Computed values

| crystal | system | method | remark | log10(net TOF / s⁻¹) at 250 °C, without competing reactions | log10(net TOF / s⁻¹) at 400 °C, without competing reactions | log10(net TOF / s⁻¹) at 550 °C, without competing reactions |
|---|---|---|---|---|---|---|
| amorphous Si3N4 with 4.3 NH2 and 4.3 NH per nm² | reaction N-H* + MoCl5 → N-MoCl4* + HCl at a full inhibitor layer of trichloro(propyl)silane (bound by Si(nPr)Cl3 + H* → SiC3H7Cl2* + HCl; 2.6 per nm²), less one molecule per cell,, 1.16 nm² cell, gas at 10 Pa | transition-state theory on rev-vdW-DF2//r2SCAN+rVV10 | not checked against measurements; from a constrained structure, not a true saddle; its edge-sharing tetrahedra may be unusually reactive; one patch of a glass that a learned potential made; the separated products may be too high; the slab has a lower form; with estimated vibrations | -8.3 | -6.9 | -6.0 |